[PBEsol on HSE06 geometries] wurtzite aluminum nitride, zirconium at the aluminum position next to scandium at the aluminum position (Zr_Al–Sc_Al), charge 0, spin 1/2, about C1 symmetry, nucleus: Zr with 4 N at 2.04 to 2.12 Å, part of the defect and with the most spin (remark: not checked against measurements): quadrupole coupling eQVzz/h of ⁹¹Zr = 28.5 MHz
[HSE06 hybrid DFT] monoclinic zirconia (P21/c), germanium at the zirconium position next to gallium at the zirconium position (Ge_Zr–Ga_Zr), charge 0, spin 1/2, about C1 symmetry, nucleus: Zr with 7 O at 2.07 to 2.24 Å, 3.89 Å from the atom with the most spin (remark: a lower, rearranged state exists): quadrupole coupling eQVzz/h of ⁹¹Zr = -31.1 MHz, field-gradient asymmetry η = 0.60, net spin on the atom (in its Voronoi cell) = 0.000 electrons, net d spin on the atom (in its PAW sphere) = -0.001 electrons
[HSE06 hybrid DFT] zircon (ZrSiO4), hydrogen interstitial (H_i), charge 0, spin 1/2, about C1 symmetry, nucleus: Zr with 8 O at 2.16 to 2.34 Å and 1 H at 2.53 Å, with the most spin (remark: not checked against measurements; this charge is never the stable one): quadrupole coupling eQVzz/h of ⁹¹Zr = -52.0 MHz, field-gradient asymmetry η = 0.47
[r2SCAN on HSE06 geometries] HZO (HfZrO4) (Pc), tantalum at the hafnium position next to aluminum at the hafnium position (Ta_Hf–Al_Hf), polar orthorhombic phase, Hf and Zr in alternate (001) planes, charge -1, spin 1/2, about C1 symmetry, nucleus: Zr with 7 O at 2.02 to 2.31 Å, 3.43 Å from the atom with the most spin (remark: not checked against measurements): quadrupole coupling eQVzz/h of ⁹¹Zr = -26.6 MHz
[DD-PBE0 on HSE06 geometries] beta-Ga2O3 (C2/m), Be on Ga's site next to Zr on Ga's site, charge +1, spin 1/2, on the Ga site with 4 O at a mean 1.84 Å and the Ga site with 6 O at a mean 2.00 Å, about C1 symmetry, nucleus: Zr with 6 O at 2.02 to 2.16 Å, part of the defect, 4.69 Å from the atom with the most spin: quadrupole coupling eQVzz/h of ⁹¹Zr = -29.3 MHz, net spin on the atom (in its Voronoi cell) = 0.000 electrons
[PBEsol on HSE06 geometries] ferroelectric orthorhombic hafnium oxide, zirconium at the hafnium position next to carbon at the oxygen position (Zr_Hf–C_O), charge -1, spin 1/2, on the O site with 4 Hf at a mean 2.18 Å, about C1 symmetry, nucleus: Zr with 6 O at 2.05 to 2.29 Å and 1 C at 2.19 Å, part of the defect, 2.19 Å from the atom with the most spin (remark: this charge is never the stable one; the electron may be partly the host's own): quadrupole coupling eQVzz/h of ⁹¹Zr = -20.4 MHz, net spin on the atom (in its Voronoi cell) = 0.071 electrons